{"compound": "rhombohedral Sb2Te3", "space_group": "R-3m", "system": "interstitial Pt", "method": "r2SCAN+rVV10", "minimum Pt–Te interatomic distance in charge state 0 [Å]": 2.55}